Computed values

Crystal & Space group & System & Theory & Remark & Result \\
\hline
KPH & P1 & -1.5% uniaxial strain along [100] & HSE06 & - & effective mass of electrons 0.49 m0 \\
Co$_2$FeB & Pnma, no. 62 & - & PET-OMat-S (machine-learned potential) & - & volume per atom 10 A^3/atom \\
C$_{16}$H$_{10}$ZnN$_4$O$_2$ & P-1, no. 2 & uniaxial strain ∥ [100]: +2.4%, transverse dimensions constant & GAM & doubtful & directional harmonic mean hole mass ⟨1/m$_h$*⟩⁻¹ 3.440 m0 \\
Pb$_4$GeS$_4$Se & R3m, no. 160 & - & PET-OMat-S (machine-learned potential) & - & volume per atom 26 A^3/atom \\